crystal, symmetry, system, functional, vacuum work function [eV]
MgPt3, Pm-3m, "(111) surface, 4.5 Å film", DFT (r2SCAN), 4.81
tetragonal TiIr8(110) surface, "I4/mmm, no. 139", 11.5 Å film, DFT (r2SCAN), 5.26
orthorhombic Hf3TiIn(001) surface, "Cmcm, no. 63", 4.4 Å film, r2SCAN+SOC, 3.78
hexagonal Nb2PtAl3(10-10) surface, "P63/mmc, no. 194", 9.0 Å film, DFT-PBEsol, 4.06